Computed values

Q: What does rev-vdW-DF2 give for W in place of one Ti atom 4.2 Å below the TiN(100) surface (remark: this method missed its lab check on pure metals)?
A: The substitutional energy of W at the Ti site (μ_W and μ_Ti from the pure solids) is 3.56 eV.

Task: estimate the rev-vdW-DF2//r2SCAN+rVV10 result for the reaction HfCp(NMe2)3 → Hf(C5H5)(NMe2)2* + NMe2* (HfCp(NMe2)3 = (cyclopentadienyl)tris(dimethylamido)hafnium) at a full inhibitor layer of methanethiol (bound by MeSH → CH3S* + ½ H2; 8.1 per nm²) on bare W(110) (1.48 nm² cell) (remark: not checked against measurements; a surface atom is drawn up, over an unknown barrier; from a constrained structure, not a true saddle).
Answer: apparent activation energy relative to the separated reactants 5.16 eV, surface reaction barrier starting from the adsorbed state 5.78 eV and transition-state destabilization by the inhibitor (positive if raised), inhibited minus uninhibited surface at their respective best sites 7.54 eV

Task: estimate the HSE06-D3(BJ)//r2SCAN+rVV10 with a CCSD(T) cluster correction result for the etch step (*Si)SiI3 → *SiI + SiI2(g) (SiI2 leaving) on H-terminated Si(111) (one H per surface Si atom) (cell area 1.15 nm²) (remark: r2SCAN+rVV10 missed its lab check on desorption).
Answer: rxn energy (to sep. products) 1.69 eV

Task: estimate the optB88-vdW//r2SCAN+rVV10 result for the reaction Hf(NMe2)4 → Hf(NMe2)3* + NMe2* (Hf(NMe2)4 = tetrakis(dimethylamido)hafnium) at a full inhibitor layer of acetylacetone (enol) (bound by Hacac → C5H7O2* + ½ H2; 2.7 per nm²), less one molecule per cell, on bare Co(0001) (1.47 nm² cell) (remark: not checked against measurements; an unconfirmed saddle; the inhibitors move aside, over an unknown barrier).
Answer: apparent activation energy relative to the separated reactants -0.63 eV and surface reaction barrier starting from the adsorbed state 0.09 eV

Task: estimate the HSE06 hybrid DFT result for the nitrogen–vacancy centre (N_C–V_C) in cubic diamond (carbon) (charge -1, spin 1, about C3v symmetry, nucleus: C with 4 C at 1.49 to 1.55 Å, 1.49 Å from the atom with the most spin, mean of 3 alike).
Answer: isotropic ¹³C hyperfine coupling constant -10.2 MHz, anisotropic ¹³C HFC A_aniso (A∥ = A_iso + 2A_aniso) 0.64 MHz, Voronoi spin population of the atom -0.007 electrons, spin-up minus spin-down s occupation in the atom's PAW sphere -0.003 electrons and p-projected spin magnetization within the atom's PAW sphere -0.013 electrons

Q: What does RPBE//r2SCAN+rVV10 give for the reaction 2 N (adatoms) → N2(g) (desorption of a group V dimer) at two adatoms in neighbouring hollows (bare N and bare N) on clean AlN(0001) with N adatoms (not counting the cost of moving one adatom there from the 2×2 pattern, 1.00 nm² cell) (remark: not checked against measurements; the products lie above the transition state; the saddle covers only part of the step)?
A: The overall reaction barrier, maximum energy rise from any state to a subsequent state, including product desorption is 2.99 eV.

Q: What does ωB97M-V//ωB97X-D3(BJ) give for the gas-phase dissociation InH2(NEt2)⁻ → InH2 + NEt2⁻ (remark: not checked against measurements)?
A: The ΔE of dissociation at 0 K is 2.44 eV.

Task: estimate the LAK on r2SCAN geometries result for an O atom (bonded to 2 In, 1 Ga and 1 Zn; 3.30 Å from the defect) at interstitial H (charge -1; as H on metal; nearest metals In at 1.8 Å, Zn at 2.0 Å, Zn at 2.5 Å, Ga at 3.2 Å and Zn at 3.2 Å) in amorphous InGaZnO4 (cooled at 270 K/ps) (remark: such values missed their lab check; a learned potential made the glass; usually not the lowest form at this charge; includes a lasting rearrangement of the glass; the sign means little, as η is near 1).
Answer: NQCC C_Q for ¹⁷O -1.62 MHz

Task: estimate the r2SCAN meta-GGA result for interstitial C in beta-Ga2O3 (C2/m) (charge 0, on the O site with 3 Ga at 1.84 to 1.94 Å, atom: O with 1 C at 1.26 Å and 1 Ga at 1.92 Å, 1.3 Å from the defect).
Answer: O Bader charge q (ground state) -1.25 e and shift in the QTAIM atomic charge of O from its value in the defect-free crystal 0.05 e

Q: What does harmonic transition-state theory on rev-vdW-DF2 give for the elementary step SiIOH* → SiOH* + I* on Si-terminated MoSi2(10-11) (hexagonal phase) (remark: this method missed its lab check on barriers; the surface itself rearranges; the saddle has no imaginary mode on a rigid slab; the barrier may be too low, as DFT didn't follow the whole path)?
A: The common logarithm of the rate constant of the back reaction in s⁻¹ per site, at 300 °C and unit coverages is 5.3.

Task: estimate the r2SCAN+rVV10 + transition-state theory with a kT/h prefactor result for an O vacancy near the interface of amorphous SiO2 on amorphous InGaZnO4 (1.6 Å into the amorphous SiO2 from interface 1, total charge 0, reaction: the O vacancy + H2 → 2 H on its cations) (remark: one path at one site in one model; the bonds that change differ from those named; may include a change elsewhere in the stack; not checked against measurements).
Answer: common logarithm of the forward rate coefficient in s⁻¹, with zero-point correction, at 125 °C -8.7, common logarithm of the forward rate coefficient in s⁻¹, with zero-point correction, at 400 °C 0.4, log10 of the ZPE-corrected reverse rate constant in s⁻¹ at 125 °C -12.0 and log10 of the ZPE-corrected reverse rate constant in s⁻¹ at 400 °C -1.6

Q: What does HSE06-D3(BJ)//r2SCAN+rVV10 give for the reaction Hf* + 4 F* + 3 HI(g) → Hf vacancy + HfFI3(g) + 3 HF(g) at a top Hf atom (originally bonded to 6 F) on HfF4 (100) (1.52 nm² supercell) (remark: r2SCAN+rVV10 missed its lab check on which materials etch)?
A: The overall reaction energy, normalized per atom removed is 3.88 eV.

Task: estimate the LAK on r2SCAN geometries result for an O atom (neighbours Zn at 1.93 Å (which has 4 O), Zn at 1.96 Å (4 O), In at 2.06 Å (5 O), Zn at 2.23 Å (4 O); 2.31 Å from the defect) at interstitial H (charge 0; as H on metal; nearest metals Zn at 1.7 Å, Zn at 1.9 Å, Zn at 2.5 Å, Zn at 3.1 Å and Zn at 3.1 Å) in amorphous In-Zn-O with In:Zn = 1:1 (remark: a learned potential made the glass; the structure isn't a minimum in HSE06; this form is never the stable one in HSE06).
Answer: s-like net spin within the atom's PAW radius 0.006 electrons and p-projected spin density integrated over the atomic PAW sphere 0.079 electrons

Task: estimate the r2SCAN meta-GGA result for CdTe (cadmium telluride) (F-43m) (stretched along [110], otherwise unconstrained).
Answer: dilatation at 15% applied strain in tension 2.0 %, dilatation at 17.5% applied strain in tension 1.6 %, dilatation at 20% applied strain in tension 0.9 %, dilatation at 22.5% applied strain in tension -0.4 %, dilatation at 23.8% applied strain in tension -1.2 % and dilatation at 25% applied strain in tension -2.0 %

Task: estimate the LDA on r2SCAN geometries result for 1/2[1-10](111) slip in InSb (indium antimonide) (F-43m) (shuffle set, 2% biaxial compressive strain in the slip plane) (remark: not checked against measurements).
Answer: γ_us (normal relaxation only) 588 mJ/m²

Q: What does LDA on r2SCAN+rVV10 geometries give for a free-standing (100) film of 7 cation layers cut from rock salt (Fm-3m) MgO (3×3 cell, bare, doped with 1 Ca for Mg per 79 Å² cell, dopants in the outermost cation layer) (remark: not checked against measurements)?
A: The solution energy (taking up rock-salt CaO and giving off rock-salt MgO) is -0.147 eV per Ca and the vacuum-level offset of the doped film minus that of the undoped film (dopant-side face relative to the opposite face) is -0.38 eV.

Q: What does harmonic transition-state theory on RPBE//rev-vdW-DF2 give for the reaction Ti(CH3CH(CH2)CH3)CpCl2* → Ti(CH3C(CH2)CH3)CpCl2* + H* on Al-terminated γ-TiAl(110) (remark: may include the slab's own magnetism; the barrier may be too low, as DFT didn't follow the whole path; the barrier may be far too high, as the path may not begin at the reactant's lowest pose)?
A: The log10(k_f/s⁻¹) at 200 °C is 5.1, the log10(k_f/s⁻¹) at 300 °C is 6.4, the log10(k_f/s⁻¹) at 400 °C is 7.4 and the common logarithm of the rate constant of the back reaction in s⁻¹ per site, at 300 °C and unit coverages is 5.1.

Task: estimate the r2SCAN meta-GGA result for a vacant Ru site on the Ru/Si-terminated (211) facet of RuSi (structure type CsCl) (unreconstructed surface) (remark: not checked against measurements; may include the magnetism of the slab's underside; uses lower magnetic states in which it wasn't relaxed; this ideal face wouldn't be stable in equilibrium).
Answer: effective formation energy, measured from the perfectly stoichiometric bulk crystal at 300 °C -0.60 eV

Task: estimate the HSE06 hybrid DFT result for the Ru_W-V_S defect pair in a free-standing 2H-WS2 monolayer (remark: not checked against measurements).
Answer: pairing energy (neutral pair from neutral constituents, positive if bound) 1.69 eV

Q: What does r2SCAN on r2SCAN+rVV10 geometries give for a surface Ru atom (bonded to 9 Ru, and to 2 Si of the adsorbate; 0.1 Å above the adsorbate-free surface's top heavy atom) beside reacted Si2H6 (split into H2Si2 (on Ru) and 4 × H (on Ru)) on clean Ru(0001) (adsorbed at an areal density of 0.99/nm²) (remark: other products may be lower)?
A: The ground-state QTAIM charge of Ru is -0.46 e and the Bader charge on core-ionised Ru, counting the hole's positive charge is -0.70 e.

Task: estimate the rev-vdW-DF2//r2SCAN+rVV10 result for the reaction Hf* + F* + SiCl4(g) → HfCl* + SiFCl3(g) at a top Hf atom (originally bonded to 5 F and 1 O) on amorphous HfO2 with 6.7 F per nm² (1.19 nm² cell) (remark: not checked against measurements; one patch of a glass that a learned potential made; the surface is metastable, as it has a lower form).
Answer: ΔE_uptake of the ligand -0.23 eV

Task: estimate the transition-state theory on ωB97M-V//r2SCAN+rVV10 result for the reaction O-[C3H9Si]* + Ru(EtCp)(dmpd) → O-Ru(EtCp)* + [C3H9Si]dmpd (Ru(EtCp)(dmpd) = (2,4-dimethylpentadienyl)(ethylcyclopentadienyl)ruthenium) at a full inhibitor layer of (dimethylamino)trimethylsilane (bound by SiMe3(NMe2) + H* → SiC3H9* + C2H7N; 2.8 per nm²) on non-crystalline SiO2 with 4.1 surface OH groups per square nanometer (surface cell area 1.45 nm², p = 10 Pa) (remark: not checked against measurements; from a constrained structure, not a true saddle; one patch of a glass that a learned potential made; the slab has a lower form; with estimated vibrations).
Answer: base-10 logarithm of the unimolecular rate constant from the adsorbed state in s⁻¹ at 250 °C -25.5

Task: estimate the ωB97M-V/C-PCM//B3LYP-D4 result for the aqueous cleavage of the Si-Si bond of SiH(OH)-SiH2 in the ring SiH(OH)(SiH2)4 (a cluster model of amorphous silicon) by F⁻ (with 3 extra explicit water molecules and 1 M etchant, via an associative route) (remark: this method missed its lab check).
Answer: Gibbs free energy change from the separated reactants to the product complex at 25 °C -70.8 kJ/mol

Q: What does r2SCAN meta-GGA give for O vacancy in the vicinity of the a-InGaZnO4/a-Al2O3 interface (mixed Al/Ga coordination (2 Al, 1 Ga), 1.2 Å inside a-Al2O3 from interface 1) (remark: one site in one model; a metastable level in HSE06; includes a wider rearrangement of the stack; not converged with the cell's size; the same calculation in HSE06 missed its lab check)?
A: The (+1/0) charge transition level above the a-InGaZnO4 VBM is 1.51 eV.